Computed values

Calculations on a neutral sulfur vacancy (VS) (next to 2 Co and 2 Cu) in Co$_3$Cu$_3$S$_8$ [R$\bar{3}$m] (28-atom cell, from the pure elements) with HSE06 hybrid DFT (remark: doubtful: it includes the strain energy of another functional's geometry) yield a formation energy of 0.79 eV.
Calculations on a neutral rhodium vacancy (VRh) in PtRh$_4$ [I4/m] (30-atom cell, Pt-rich) with r2SCAN meta-GGA yield a formation energy of 1.42 eV.
Calculations on a neutral Ge interstitial in SrAg2GaGe [I4mm] (25-atom cell, from the pure elements) with DFT (PBEsol) yield a formation energy of 1.60 eV.
Calculations on neutral antisite selenium on the sulfur sublattice (SeS) (site 6 of 7) in ordered Cd$_{0.875}$Hg$_{0.125}$S$_{0.875}$Se$_{0.125}$ [R3m] (48-atom cell, from the pure elements) with r2SCAN meta-GGA yield a formation energy of 0.15 eV.
With MACE-MPA-0 (machine-learned potential), we obtain for a neutral titanium vacancy (VTi) in a sheet of HfS$_6$SnTi (36-atom cell, from the pure elements) (remark: doubtful) a formation energy of 5.27 eV.
Calculations on a neutral zirconium vacancy (VZr) in a sheet of S$_6$TaZr$_2$ (27-atom cell, from the pure elements) with r2SCAN meta-GGA yield a formation energy of 6.36 eV.
Calculations on the neutral lithium interstitial (Li$_{\mathrm{i}}$) in Si$_5$Sn [Cmc2$_1$] (36-atom cell, Sn-rich) with WC (remark: doubtful: it includes the strain energy of another functional's geometry) yield a formation energy of -0.35 eV.
With HSE06 hybrid DFT, we obtain for a neutral Al-on-Ga antisite in InGa6AlN8 [F-43m] (32-atom cell, from the pure elements) (remark: doubtful: it includes the strain energy of another functional's geometry) a formation energy of -1.83 eV.
With SevenNet-0 (machine-learned potential), we obtain for a neutral Ar interstitial in RbHgBiBr6 [P312] (27-atom cell, from the pure elements) a formation energy of -0.14 eV.
With r2SCAN meta-GGA, we obtain for a neutral oxygen vacancy (VO) in Cs$_2$O$_3$Sn$_2$ [R$\bar{3}$m] (28-atom cell, from the pure elements) a formation energy of 4.15 eV.
Calculations on the neutral indium self-interstitial (In$_{\mathrm{i}}$) in Bi$_5$Ca$_2$In [I4/mmm] (32-atom cell, from the pure elements) with SevenNet-0 (machine-learned potential) yield a formation energy of 0.60 eV.
Calculations on a neutral gallium vacancy (VGa) (site 3 of 6) in AlGa$_6$N$_7$ [Cm] (28-atom cell, from the pure elements) with WC (remark: doubtful: it includes the strain energy of another functional's geometry) yield a formation energy of 7.71 eV.
With DFT (PBEsol), we obtain for neutral antisite antimony on the nickel sublattice (SbNi) in Ni$_3$Sb [Pm$\bar{3}$n] (32-atom cell, Ni-rich) a formation energy of 1.84 eV.
Calculations on neutral antisite gallium on the titanium sublattice (GaTi) in Co$_2$Ga$_3$Ti$_3$ [P31m] (24-atom cell, from the pure elements) with DFT (PBEsol) yield a formation energy of 1.37 eV.
With PBEsol+D3(BJ), we obtain for a neutral S-on-Sn antisite in Cu2ZnSnS4 [P-42c] (32-atom cell, from the pure elements) (remark: doubtful: it includes the strain energy of another functional's geometry) a formation energy of 2.96 eV.
With rev-vdW-DF2, we obtain for the neutral titanium self-interstitial (Ti$_{\mathrm{i}}$) in NbO$_8$Ti$_3$ [Pmm2] (24-atom cell, from the pure elements) (remark: doubtful: it includes the strain energy of another functional's geometry) a formation energy of 1.42 eV.